Relaxed structures from a DFT study of HCOOH adsorbed on Ru(0001) precovered with 3.1 Me-amd per nm²

They can include metastable forms and reference structures, such as a clean host or a free molecule. Learned potentials proposed many of the starting structures, and made any amorphous part.

A slab (C21H47N10O2Ru100), relaxed in rev-vdW-DF2 with the first 50 atoms held:
180
Lattice="13.5531 0 0 -6.7765 11.7373 0 0 0 25" pbc="T T F"
Ru 0 1.565 6
Ru 2.711 1.565 6
Ru 5.421 1.565 6
Ru 8.132 1.565 6
Ru 10.842 1.565 6
Ru -1.355 3.912 6
Ru 1.355 3.912 6
Ru 4.066 3.912 6
Ru 6.777 3.912 6
Ru 9.487 3.912 6
Ru -2.711 6.26 6
Ru 0 6.26 6
Ru 2.711 6.26 6
Ru 5.421 6.26 6
Ru 8.132 6.26 6
Ru -4.066 8.607 6
Ru -1.355 8.607 6
Ru 1.355 8.607 6
Ru 4.066 8.607 6
Ru 6.776 8.607 6
Ru -5.421 10.955 6
Ru -2.711 10.955 6
Ru 0 10.955 6
Ru 2.711 10.955 6
Ru 5.421 10.955 6
Ru 1.355 0.782 8.138
Ru 4.066 0.782 8.138
Ru 6.777 0.782 8.138
Ru 9.487 0.782 8.138
Ru 12.198 0.782 8.138
Ru 0 3.13 8.138
Ru 2.711 3.13 8.138
Ru 5.421 3.13 8.138
Ru 8.132 3.13 8.138
Ru 10.843 3.13 8.138
Ru -1.355 5.477 8.138
Ru 1.355 5.477 8.138
Ru 4.066 5.477 8.138
Ru 6.777 5.477 8.138
Ru 9.487 5.477 8.138
Ru -2.711 7.825 8.138
Ru 0 7.825 8.138
Ru 2.711 7.825 8.138
Ru 5.421 7.825 8.138
Ru 8.132 7.825 8.138
Ru -4.066 10.172 8.138
Ru -1.355 10.172 8.138
Ru 1.355 10.172 8.138
Ru 4.066 10.172 8.138
Ru 6.777 10.172 8.138
Ru 0.013 1.571 10.265
Ru 2.712 1.574 10.28
Ru 5.422 1.57 10.252
Ru 8.134 1.564 10.29
Ru 10.826 1.57 10.264
Ru -1.351 3.912 10.276
Ru 1.355 3.91 10.273
Ru 4.058 3.916 10.281
Ru 6.775 3.909 10.289
Ru 9.474 3.92 10.265
Ru -2.707 6.257 10.287
Ru -0.012 6.257 10.274
Ru 2.71 6.261 10.26
Ru 5.42 6.266 10.294
Ru 8.128 6.26 10.28
Ru -4.068 8.603 10.266
Ru -1.359 8.607 10.275
Ru 1.352 8.607 10.265
Ru 4.073 8.614 10.291
Ru 6.772 8.607 10.28
Ru -2.711 10.944 10.26
Ru 5.425 10.937 10.27
Ru -5.427 10.957 10.273
Ru -0.007 10.955 10.27
Ru 2.703 10.957 10.283
Ru 1.365 0.781 12.31
Ru 4.043 0.784 12.305
Ru 12.239 0.814 12.287
Ru -0.021 3.105 12.318
Ru 5.369 3.137 12.31
Ru 10.844 3.116 12.299
Ru 4.069 5.488 12.319
Ru 9.467 5.472 12.304
Ru 0.001 7.846 12.298
Ru 2.71 7.836 12.298
Ru 8.153 7.819 12.305
Ru -4.042 10.184 12.3
Ru -1.388 10.161 12.307
Ru 9.525 0.742 12.366
Ru 6.738 0.811 12.366
Ru 8.139 3.089 12.408
Ru -1.381 5.461 12.397
Ru 1.375 5.486 12.36
Ru 6.779 5.474 12.404
Ru -2.712 7.804 12.413
Ru 5.421 7.854 12.419
Ru 1.332 10.15 12.407
Ru 4.016 10.21 12.364
Ru 6.804 10.161 12.398
Ru 2.684 3.147 12.451
H 5.071 4.25 14.248
N 3.468 11.41 14.23
H 12.192 0.592 14.297
N 6.542 1.139 14.426
N 1.614 5.53 14.421
H 4.459 1.029 14.516
N 8.193 2.737 14.497
N 2.33 3.34 14.544
N -1.632 5.468 14.488
N -2.692 7.54 14.502
N 5.414 8.147 14.514
N 6.925 9.91 14.485
N 1.48 10.239 14.515
H 10.222 3.165 14.595
H -0.427 3.757 14.645
O 7.045 5.573 14.59
H 0.239 7.074 14.614
H -4.989 11.183 14.573
H 4.02 6.6 14.678
H -3.386 9.494 14.684
H 2.468 1.292 14.831
H -0.332 9.237 14.804
H -1.498 11.222 14.772
H 1.924 7.574 14.859
C 11.336 0.32 14.962
C 5.348 0.559 15
C 2.503 10.868 15.05
C 7.327 1.948 15.141
C 2.083 4.513 15.141
C -2.26 6.452 15.148
C 1.205 6.759 15.054
C 9.297 3.38 15.173
H 9.187 4.479 15.176
C 6.162 9.044 15.162
C -5.778 10.812 15.247
O 5.326 4.242 15.282
C -1.052 4.394 15.291
C 4.506 7.349 15.322
C -3.334 8.58 15.295
C 2.457 2.2 15.44
C 0.454 9.71 15.411
H 11.019 1.255 15.452
C 6.416 4.949 15.452
H -4.37 8.304 15.569
H -6.331 11.697 15.617
H -1.812 3.737 15.749
H 5.011 11.386 15.71
H 3.712 7.971 15.777
H 3.388 2.223 16.036
H -0.011 10.507 16.011
H 5.235 0.705 16.088
H 1.602 2.135 16.14
H -0.418 4.785 16.104
H 1.048 6.671 16.144
H 5.015 6.81 16.141
H 0.857 8.959 16.11
H -5.28 10.329 16.105
H 9.468 3.024 16.204
H -2.771 8.826 16.216
H 6.758 4.967 16.505
C 2.665 10.995 16.546
C 7.165 1.996 16.648
C 2.345 4.66 16.627
C -2.493 6.342 16.642
C 6.165 9.062 16.68
H 9.674 0.293 16.834
H 6.19 2.442 16.899
H 3.205 4.046 16.918
H 2.577 5.697 16.891
H -3.485 6.73 16.909
H 3.504 10.372 16.898
H -2.431 5.306 16.988
H 7.191 0.991 17.093
H 7.937 2.601 17.132
H 6.895 8.331 17.072
H 5.186 8.788 17.091
H 6.433 10.045 17.082
H 1.77 10.683 17.089
H 1.483 4.338 17.236
H -1.748 6.929 17.208

A slab (C21H47N10O2Ru100), relaxed in rev-vdW-DF2 with the first 50 atoms held:
180
Lattice="13.5531 0 0 -6.7765 11.7373 0 0 0 25" pbc="T T F"
Ru 0 1.565 6
Ru 2.711 1.565 6
Ru 5.421 1.565 6
Ru 8.132 1.565 6
Ru 10.842 1.565 6
Ru -1.355 3.912 6
Ru 1.355 3.912 6
Ru 4.066 3.912 6
Ru 6.777 3.912 6
Ru 9.487 3.912 6
Ru -2.711 6.26 6
Ru 0 6.26 6
Ru 2.711 6.26 6
Ru 5.421 6.26 6
Ru 8.132 6.26 6
Ru -4.066 8.607 6
Ru -1.355 8.607 6
Ru 1.355 8.607 6
Ru 4.066 8.607 6
Ru 6.776 8.607 6
Ru -5.421 10.955 6
Ru -2.711 10.955 6
Ru 0 10.955 6
Ru 2.711 10.955 6
Ru 5.421 10.955 6
Ru 1.355 0.782 8.138
Ru 4.066 0.782 8.138
Ru 6.777 0.782 8.138
Ru 9.487 0.782 8.138
Ru 12.198 0.782 8.138
Ru 0 3.13 8.138
Ru 2.711 3.13 8.138
Ru 5.421 3.13 8.138
Ru 8.132 3.13 8.138
Ru 10.843 3.13 8.138
Ru -1.355 5.477 8.138
Ru 1.355 5.477 8.138
Ru 4.066 5.477 8.138
Ru 6.777 5.477 8.138
Ru 9.487 5.477 8.138
Ru -2.711 7.825 8.138
Ru 0 7.825 8.138
Ru 2.711 7.825 8.138
Ru 5.421 7.825 8.138
Ru 8.132 7.825 8.138
Ru -4.066 10.172 8.138
Ru -1.355 10.172 8.138
Ru 1.355 10.172 8.138
Ru 4.066 10.172 8.138
Ru 6.777 10.172 8.138
Ru 0 1.556 10.262
Ru 2.715 1.575 10.292
Ru 5.419 1.567 10.283
Ru 8.132 1.563 10.266
Ru 10.839 1.56 10.269
Ru -1.362 3.903 10.265
Ru 1.35 3.912 10.274
Ru 4.068 3.896 10.274
Ru 6.772 3.916 10.277
Ru 9.487 3.912 10.269
Ru -2.728 6.273 10.267
Ru 0.011 6.26 10.271
Ru 2.697 6.262 10.268
Ru 5.429 6.263 10.267
Ru 8.134 6.266 10.274
Ru -4.068 8.604 10.297
Ru -1.363 8.605 10.276
Ru 1.348 8.6 10.265
Ru 4.067 8.607 10.273
Ru 6.777 8.606 10.278
Ru 5.413 10.949 10.278
Ru -5.421 10.955 10.273
Ru -2.712 10.965 10.287
Ru 0 10.956 10.266
Ru 2.716 10.952 10.283
Ru 1.351 0.784 12.306
Ru 6.805 0.776 12.303
Ru 12.209 0.794 12.301
Ru 8.156 3.15 12.31
Ru 10.808 3.14 12.31
Ru -1.386 5.439 12.288
Ru 9.475 5.447 12.322
Ru 4.104 5.51 12.294
Ru 6.785 5.479 12.317
Ru 2.689 7.8 12.308
Ru 5.397 7.792 12.315
Ru 1.347 10.141 12.299
Ru -4.057 10.198 12.316
Ru 4.065 0.819 12.416
Ru 9.49 0.763 12.415
Ru -0.028 3.108 12.388
Ru 5.439 3.124 12.402
Ru 2.643 3.17 12.367
Ru 1.383 5.452 12.377
Ru -2.66 7.832 12.386
Ru -0.019 7.807 12.368
Ru 8.117 7.837 12.416
Ru -1.328 10.171 12.384
Ru 4.029 10.153 12.393
Ru 6.794 10.173 12.383
N 2.024 4.405 14.248
N -1.385 7.706 14.225
H 3.97 5.287 14.347
H -1.787 5.605 14.289
N 9.578 0.539 14.515
N 4.005 1.118 14.507
N 5.462 2.931 14.494
N 0.019 3.261 14.476
N 8.006 8.057 14.505
N -1.032 9.989 14.458
N 3.717 10.138 14.472
N 6.958 10.13 14.462
H 12.462 0.037 14.567
H 6.346 0.253 14.591
H 7.079 4.245 14.618
H 4.763 8.322 14.616
H -4.056 11.209 14.617
H 11.759 2.247 14.653
H 9.074 2.548 14.703
H 8.768 6.124 14.693
C -1.386 6.425 14.939
C 1.017 3.905 15.042
C 3.083 5.09 14.992
C -1.027 8.785 14.995
C 7.583 9.16 15.137
C 3.172 11.157 15.15
C 4.687 2.066 15.162
C 4.097 8.952 15.231
C -0.385 11.069 15.195
C 6.469 11.295 15.178
C 3.19 0.203 15.296
H 0.482 0.312 15.342
C 9.094 1.642 15.334
C -1.094 2.8 15.298
C 6.288 3.848 15.277
H -0.381 6.136 15.282
C 8.567 6.999 15.333
H 2.753 6.071 15.376
H 0.676 10.839 15.374
H 3.216 8.33 15.488
H 5.718 4.722 15.65
H 8.066 1.479 15.706
H -1.644 3.646 15.746
H 2.377 0.729 15.83
H 3.472 4.478 15.822
H -2.087 6.424 15.793
H -4.028 7.293 15.799
H -2.997 11.371 16.039
H -0.769 2.124 16.11
H 6.77 3.359 16.139
H 7.871 6.684 16.134
H 9.747 1.833 16.206
H 9.405 4.152 16.193
H 4.64 9.196 16.162
H 6.01 11.042 16.151
H -0.877 11.28 16.161
H 0.448 8.029 16.357
C -0.529 8.545 16.399
C 1.077 4.107 16.538
C 7.838 9.298 16.624
C 2.974 11.025 16.648
C 4.63 2.141 16.676
H 1.363 5.138 16.79
H -4.71 8.932 16.876
H 2.648 10.009 16.908
H 4.714 3.174 17.033
H 1.835 3.446 16.992
H 0.116 3.896 17.016
O 9.804 4.605 16.974
H -1.212 7.898 16.966
H -0.396 9.475 16.957
H -5.784 10.338 16.957
H 2.226 11.727 17.031
H 5.468 1.584 17.13
H 3.702 1.715 17.071
H 7.119 8.703 17.214
H 3.916 11.213 17.194
C 9.198 4.179 18.098
O 8.31 3.363 18.162
H 9.645 4.696 18.97

A slab (C21H47N10O2Ru100), relaxed in rev-vdW-DF2 with the first 50 atoms held:
180
Lattice="13.5531 0 0 -6.7765 11.7373 0 0 0 25" pbc="T T F"
Ru 0 1.565 6
Ru 2.711 1.565 6
Ru 5.421 1.565 6
Ru 8.132 1.565 6
Ru 10.842 1.565 6
Ru -1.355 3.912 6
Ru 1.355 3.912 6
Ru 4.066 3.912 6
Ru 6.777 3.912 6
Ru 9.487 3.912 6
Ru -2.711 6.26 6
Ru 0 6.26 6
Ru 2.711 6.26 6
Ru 5.421 6.26 6
Ru 8.132 6.26 6
Ru -4.066 8.607 6
Ru -1.355 8.607 6
Ru 1.355 8.607 6
Ru 4.066 8.607 6
Ru 6.776 8.607 6
Ru -5.421 10.955 6
Ru -2.711 10.955 6
Ru 0 10.955 6
Ru 2.711 10.955 6
Ru 5.421 10.955 6
Ru 1.355 0.782 8.138
Ru 4.066 0.782 8.138
Ru 6.777 0.782 8.138
Ru 9.487 0.782 8.138
Ru 12.198 0.782 8.138
Ru 0 3.13 8.138
Ru 2.711 3.13 8.138
Ru 5.421 3.13 8.138
Ru 8.132 3.13 8.138
Ru 10.843 3.13 8.138
Ru -1.355 5.477 8.138
Ru 1.355 5.477 8.138
Ru 4.066 5.477 8.138
Ru 6.777 5.477 8.138
Ru 9.487 5.477 8.138
Ru -2.711 7.825 8.138
Ru 0 7.825 8.138
Ru 2.711 7.825 8.138
Ru 5.421 7.825 8.138
Ru 8.132 7.825 8.138
Ru -4.066 10.172 8.138
Ru -1.355 10.172 8.138
Ru 1.355 10.172 8.138
Ru 4.066 10.172 8.138
Ru 6.777 10.172 8.138
Ru 0.004 1.567 10.272
Ru 2.709 1.558 10.281
Ru 5.419 1.564 10.26
Ru 8.129 1.576 10.272
Ru 10.839 1.559 10.253
Ru -1.344 3.925 10.257
Ru 1.349 3.917 10.295
Ru 4.059 3.916 10.269
Ru 6.777 3.914 10.27
Ru 9.469 3.923 10.285
Ru -2.715 6.254 10.28
Ru 0.006 6.254 10.281
Ru 2.706 6.267 10.307
Ru 5.413 6.27 10.293
Ru 8.132 6.254 10.274
Ru -4.065 8.604 10.259
Ru -1.348 8.608 10.284
Ru 1.355 8.605 10.261
Ru 4.067 8.602 10.279
Ru 6.77 8.601 10.275
Ru -2.705 10.947 10.268
Ru -5.419 10.957 10.27
Ru -0.01 10.952 10.28
Ru 2.707 10.961 10.27
Ru 5.418 10.966 10.268
Ru 6.811 0.793 12.315
Ru 9.481 0.75 12.313
Ru 2.71 3.103 12.307
Ru 5.423 3.133 12.291
Ru 10.833 3.14 12.275
Ru -1.346 5.501 12.322
Ru 6.762 5.496 12.317
Ru -2.71 7.808 12.314
Ru -0.004 7.817 12.318
Ru 8.143 7.849 12.31
Ru -4.09 10.133 12.308
Ru 1.358 10.202 12.313
Ru 4.048 10.233 12.313
Ru 6.778 10.17 12.301
Ru 1.335 0.742 12.398
Ru 4.104 0.762 12.371
Ru 12.195 0.815 12.368
Ru -0.034 3.086 12.372
Ru 8.12 3.143 12.41
Ru 4.071 5.436 12.39
Ru 1.372 5.459 12.424
Ru 9.472 5.481 12.421
Ru 2.73 7.888 12.396
Ru 5.422 7.863 12.403
Ru -1.371 10.162 12.417
N -0.814 2.031 14.219
H 10.718 2.758 14.238
N 4.427 0.738 14.43
N 1.042 0.665 14.484
N 8.193 3.281 14.501
N 1.662 5.25 14.499
N 3.992 5.262 14.476
N 9.299 5.33 14.509
N 2.936 8.128 14.46
N 5.261 8.171 14.478
N -1.635 10.28 14.5
H 2.662 11.274 14.529
H 7.002 1.562 14.62
H 6.056 5.61 14.573
H 0.876 7.837 14.602
H 7.346 8.365 14.577
H 3.074 2.299 14.744
H 4.781 2.784 14.71
H -0.414 5.374 14.688
H -3.624 7.313 14.652
H -1.393 8.217 14.715
H -4.416 10.799 14.759
C 11.611 2.666 14.912
C 0.107 1.415 15.036
H 4.716 11.169 15.025
C 4.093 1.994 15.061
C 2.837 5.119 15.135
C 4.088 8.201 15.133
C -1.866 11.445 15.125
C 8.774 4.287 15.167
C 5.241 5.245 15.227
C 1.7 8.225 15.221
C 7.584 2.216 15.293
H -1.713 3.668 15.303
C 0.461 5.134 15.316
C 9.829 6.432 15.305
C 6.482 8.333 15.263
C -1.493 9.105 15.355
C -5.018 11.489 15.37
H 1.469 9.274 15.475
O 2.739 11.326 15.55
H 5.534 4.24 15.572
H 11.218 2.037 15.728
H 0.328 4.115 15.711
H -2.718 6.209 15.714
H 8.329 1.575 15.792
H 6.487 9.279 15.833
C 4.025 11.278 15.897
H 6.652 7.501 15.972
H -2.384 8.965 15.996
H -0.608 9.151 16.012
H -5.725 10.891 15.97
H 2.43 0.278 16.067
H 6.888 2.61 16.057
H 5.215 5.91 16.106
H 9.161 6.715 16.139
H 4.11 1.976 16.163
H 0.46 5.837 16.17
H 1.717 7.634 16.153
C 0.046 1.562 16.535
C 2.822 4.755 16.606
C 4.048 8.28 16.646
C -1.566 11.536 16.605
C 8.851 4.236 16.68
H -0.496 2.463 16.841
H 2.22 3.846 16.758
H -0.609 11.039 16.82
H 13.084 0.702 16.996
H 5.295 0.83 16.957
H 1.062 1.61 16.952
H 8.899 3.202 17.041
H 3.824 4.564 17
H 3.273 8.972 16.995
H 7.965 4.707 17.142
H 9.736 4.763 17.053
H 3.813 7.289 17.067
H 4.995 8.611 17.077
O 4.386 11.352 17.057
H 2.355 5.542 17.22
H -2.338 11.03 17.209

A slab (C21H47N10O2Ru100), relaxed in rev-vdW-DF2 with the first 50 atoms held:
180
Lattice="13.5531 0 0 -6.7765 11.7373 0 0 0 25" pbc="T T F"
Ru 0 1.565 6
Ru 2.711 1.565 6
Ru 5.421 1.565 6
Ru 8.132 1.565 6
Ru 10.842 1.565 6
Ru -1.355 3.912 6
Ru 1.355 3.912 6
Ru 4.066 3.912 6
Ru 6.777 3.912 6
Ru 9.487 3.912 6
Ru -2.711 6.26 6
Ru 0 6.26 6
Ru 2.711 6.26 6
Ru 5.421 6.26 6
Ru 8.132 6.26 6
Ru -4.066 8.607 6
Ru -1.355 8.607 6
Ru 1.355 8.607 6
Ru 4.066 8.607 6
Ru 6.776 8.607 6
Ru -5.421 10.955 6
Ru -2.711 10.955 6
Ru 0 10.955 6
Ru 2.711 10.955 6
Ru 5.421 10.955 6
Ru 1.355 0.782 8.138
Ru 4.066 0.782 8.138
Ru 6.777 0.782 8.138
Ru 9.487 0.782 8.138
Ru 12.198 0.782 8.138
Ru 0 3.13 8.138
Ru 2.711 3.13 8.138
Ru 5.421 3.13 8.138
Ru 8.132 3.13 8.138
Ru 10.843 3.13 8.138
Ru -1.355 5.477 8.138
Ru 1.355 5.477 8.138
Ru 4.066 5.477 8.138
Ru 6.777 5.477 8.138
Ru 9.487 5.477 8.138
Ru -2.711 7.825 8.138
Ru 0 7.825 8.138
Ru 2.711 7.825 8.138
Ru 5.421 7.825 8.138
Ru 8.132 7.825 8.138
Ru -4.066 10.172 8.138
Ru -1.355 10.172 8.138
Ru 1.355 10.172 8.138
Ru 4.066 10.172 8.138
Ru 6.777 10.172 8.138
Ru 0.004 1.567 10.272
Ru 2.71 1.558 10.281
Ru 5.419 1.564 10.26
Ru 8.129 1.576 10.272
Ru 10.839 1.559 10.253
Ru -1.344 3.925 10.257
Ru 1.35 3.917 10.295
Ru 4.059 3.916 10.27
Ru 6.776 3.914 10.27
Ru 9.469 3.923 10.285
Ru -2.715 6.254 10.28
Ru 0.006 6.254 10.281
Ru 2.706 6.267 10.307
Ru 5.413 6.27 10.293
Ru 8.132 6.254 10.274
Ru -4.065 8.604 10.259
Ru -1.348 8.607 10.284
Ru 1.355 8.605 10.261
Ru 4.067 8.602 10.279
Ru 6.77 8.6 10.275
Ru -2.705 10.947 10.268
Ru -5.419 10.956 10.27
Ru -0.01 10.952 10.28
Ru 2.707 10.961 10.27
Ru 5.418 10.966 10.268
Ru 9.481 0.75 12.313
Ru 6.81 0.793 12.315
Ru 2.71 3.102 12.307
Ru 5.423 3.132 12.291
Ru 10.833 3.14 12.275
Ru -1.347 5.501 12.322
Ru 6.762 5.496 12.318
Ru -2.71 7.807 12.314
Ru -0.004 7.817 12.318
Ru 8.143 7.848 12.311
Ru -4.09 10.133 12.308
Ru 1.358 10.202 12.313
Ru 4.048 10.233 12.312
Ru 6.778 10.17 12.301
Ru 1.336 0.741 12.397
Ru 4.104 0.761 12.371
Ru 12.196 0.815 12.368
Ru -0.034 3.086 12.372
Ru 8.12 3.142 12.409
Ru 4.071 5.436 12.39
Ru 1.372 5.459 12.424
Ru 9.471 5.48 12.422
Ru 2.73 7.887 12.395
Ru 5.421 7.862 12.404
Ru -1.371 10.161 12.417
N -0.811 2.029 14.22
H 10.722 2.759 14.241
N 4.426 0.735 14.431
N 1.042 0.66 14.483
N 8.194 3.276 14.5
N 1.66 5.249 14.499
N 3.99 5.259 14.477
N 9.295 5.327 14.51
N 2.934 8.125 14.459
N 5.259 8.171 14.479
N -1.635 10.277 14.5
H 2.697 11.278 14.532
H 7.005 1.556 14.619
H 6.054 5.607 14.575
H 0.872 7.842 14.6
H 7.337 8.421 14.573
H 3.074 2.296 14.744
H 4.781 2.779 14.717
H -0.416 5.364 14.684
H -3.638 7.314 14.654
H -1.398 8.213 14.713
H -4.415 10.794 14.756
C 11.613 2.661 14.915
C 0.112 1.414 15.036
H 4.754 11.148 15.007
C 4.091 1.99 15.064
C 2.835 5.115 15.135
C 4.085 8.191 15.134
C -1.868 11.441 15.125
C 8.774 4.282 15.167
C 5.24 5.242 15.229
C 1.697 8.228 15.219
C 7.591 2.206 15.291
H -1.71 3.661 15.313
C 0.459 5.134 15.315
C 9.822 6.431 15.306
C 6.48 8.338 15.264
C -1.496 9.101 15.354
C -5.019 11.482 15.368
H 1.471 9.28 15.469
H 5.533 4.236 15.572
O 2.783 11.322 15.552
H 11.219 2.027 15.728
H 0.33 4.117 15.719
H -2.724 6.212 15.712
H 8.34 1.564 15.782
H 6.679 7.483 15.937
H 6.461 9.26 15.871
C 4.072 11.253 15.887
H -2.388 8.963 15.995
H -0.611 9.144 16.011
H -5.728 10.882 15.963
H 2.427 0.269 16.068
H 6.899 2.596 16.061
H 5.214 5.905 16.108
H 9.155 6.708 16.142
H 4.105 1.968 16.166
H 0.453 5.844 16.163
H 1.71 7.641 16.152
C 0.058 1.565 16.535
C 2.817 4.743 16.604
C 4.039 8.248 16.648
C -1.57 11.531 16.606
H 2.231 3.821 16.745
C 8.854 4.228 16.679
H -0.492 2.46 16.842
H -0.615 11.03 16.822
H 1.077 1.626 16.944
H 13.111 0.699 17.001
H 5.295 0.825 16.958
H 8.907 3.194 17.038
H 3.82 4.568 17.003
H 3.743 7.265 17.048
H 3.301 8.976 17.003
O 4.445 11.305 17.044
H 7.968 4.695 17.145
H 9.738 4.759 17.052
H 5 8.516 17.092
H 2.331 5.516 17.22
H -2.345 11.028 17.209
